DFT results

When the reaction [C2H6N]* + Hf(MeCp)2Me2 → Me* + [C2H6N]Hf(MeCp)2Me (Hf(MeCp)2Me2 = dimethylbis(methylcyclopentadienyl)hafnium) at a full inhibitor layer of bis(dimethylamino)dimethylsilane (bound by SiMe2(NMe2)2 → SiC4H12N* + C2H6N*; 1.3 per nm²) on clean W(110) (simulation cell cross-section 1.48 nm²) is calculated with rev-vdW-DF2//r²SCAN+rVV10 (remark: not checked against measurements; from a constrained structure, not a true saddle), the saddle-point energy relative to the isolated reactants is 2.40 eV and the reaction barrier from the adsorbed state is 2.98 eV.
When the reaction C5H9O2* + H2O → tBuCOOH + OH* at a full inhibitor layer of pivalic acid (bound by tBuCOOH + OH* → C5H9O2* + H2O; 3.3 per nm²) on amorphous HfO2 with 6.7 OH per nm² (1.19 nm² cell, gas at 10 Pa) is calculated with transition-state theory on HSE06-D3(BJ)//r²SCAN+rVV10 (remark: r2SCAN+rVV10 missed its lab check on layers' densities and losses; a higher saddle may lie on the way; includes a rearrangement of the surface; one patch of a glass that a learned potential made), the log10(r_net / s⁻¹) per site at 150 °C, competing reactions neglected is -3.0, the log10(r_net / s⁻¹) per site at 250 °C, competing reactions neglected is -1.7, the log10(r_net / s⁻¹) per site at 350 °C, competing reactions neglected is -1.2 and the log10(r_net / s⁻¹) per site at 450 °C, competing reactions neglected is -1.0.